First-principles data

According to PBEsol ΔSCF on r2SCAN+rVV10 geometries, a surface W atom (bonded to 10 W, and to C of the adsorbate; level with the adsorbate-free surface's top heavy atom; one of 2 alike) beside the adsorbed product of the step Me* → CH2* + H* (earlier: Me is adsorbed alone) on pristine W(110) (coverage 0.88 per nm²) (remark: its lab check passed, but had no case like this; the product may have lower forms) has a W 4f7/2 core-level binding energy relative to EF (calibrated against one experimental peak) of 31.25 eV and a W 4f7/2 relative binding energy (substrate line set to zero) of -0.14 eV.